[HSE06] monoclinic HfO2 (space group P21/c), Ti on Hf's site next to interstitial H, net spin 1 μB at charge 0 and 0 μB at charge -1, in a metastable form at charge 0 (remark: one charge is never the lowest (negative U)): trap level E_t − E_v (0/−) = 4.36 eV, trap depth E_c − E_t (0/−) = 1.36 eV
[DD-r2SCAN] diamond cubic Si (space group Fd-3m, #227), Au–B defect pair (AuSi–BSi), net spin 1 μB at charge +1 and 2 μB at charge 0 (remark: the spin is unsure): trap level E_t − E_v (+/0) = 0.24 eV, trap depth E_c − E_t (+/0) = 0.91 eV
[r2SCAN with HSE06 band edges] ordered Hf0.5Zr0.5O2 (space group Cmmm, #65), Pd substituting for Hf (PdHf) (remark: less sure for a partly filled d or f shell; the host's gap may be too narrow): trap level E_t − E_v (2−/3−) = 4.01 eV, trap depth E_c − E_t (2−/3−) = 1.28 eV, trap level E_t − E_v (3−/4−) = 4.26 eV, trap depth E_c − E_t (3−/4−) = 1.04 eV
[DD-r2SCAN] 4H-CSi (space group P63mc, #186), Sc–vacancy defect pair (ScSi–VSi), on the hexagonal site of Si and the quasi-cubic site of Si, net spin 3 μB at charge -2 and 2 μB at charge -3 (remark: the same atoms are lower as another defect; the spin is unsure; the pair isn't bound at some charges): trap level E_t − E_v (2−/3−) = 2.80 eV, trap depth E_c − E_t (2−/3−) = 0.70 eV
[HSE06] cubic diamond (C), Sn–vacancy pair (SnC–VC), net spin 1 μB at charge +1 and 2 μB at charge 0: trap level E_t − E_v (+/0) = 0.65 eV, trap depth E_c − E_t (+/0) = 4.64 eV
[HSE06] β-N4Si3 (space group P63/m, #176), Ge–P defect pair (GeSi–PSi), net spin 1 μB at charge 0 and 0 μB at charge -1, in a metastable form at charge -1 (remark: one charge is never the lowest (negative U)): trap level E_t − E_v (0/−) = 4.30 eV, trap depth E_c − E_t (0/−) = 1.47 eV
[HSE06] rutile GeO2, Mo interstitial (Mo_i) (remark: a lower state may be missing; less sure for a partly filled d or f shell; the host's gap may be too narrow; this method missed its lab check): trap level E_t − E_v (5+/4+) = 1.21 eV, trap depth E_c − E_t (5+/4+) = 2.56 eV
[DD-r2SCAN] GaInO4Zn (space group P2/m, #10), Sn–vacancy defect pair (SnGa–VGa), with its cations ordered, net spin 1 μB at charge +1 and 2 μB at charge 0, in a metastable form at charge +1 (remark: may be a broken-symmetry spin state; one charge is never the lowest (negative U); the spin is unsure): trap level E_t − E_v (+/0) = 1.33 eV, trap depth E_c − E_t (+/0) = 2.75 eV